DFT results

## adsorbate-free Mo(110), surface Mo atom (bonded to 10 Mo, and to Cl of the adsorbate; level with the adsorbate-free surface's top heavy atom; one of 5 alike) beside reacted SiH2Cl2 (split into SiH2 (on Mo) and 2 × Cl (on Mo)), θ = 0.89 nm⁻²
PBEsol ΔSCF on r2SCAN+rVV10 geometries results
remark: its lab check passed, but had no case like this; other products may be lower
Mo 3d5/2 core-level binding energy (CLBE, Fermi-level reference, aligned to one measured peak): 227.74 eV
Mo 3d5/2 binding energy shift relative to the substrate peak: -0.15 eV